Computed values

r2SCAN run on amorphous mixed oxide of indium, gallium and zinc in the atomic proportions 2:1:3, O atom (bonded to 1 In and 2 Ga; 1.88 Å from the defect) at interstitial H (charge +1; as a hydroxyl; nearest metals Zn at 2.6 Å, Ga at 2.8 Å, In at 2.8 Å, In at 2.8 Å and Ga at 2.9 Å) (remark: not checked against measurements; a learned potential made the glass; includes a lasting rearrangement of the glass; without the cell's charged background, about 0.2 eV higher per unit of positive charge; with the core hole its sign may differ) finished: O 1s BE shift (initial state only) vs. mean O BE of the defect-free film = -0.52 eV, initial-state O 1s core-level shift (CLS) from the same atom's binding energy in the pristine structure = -0.14 eV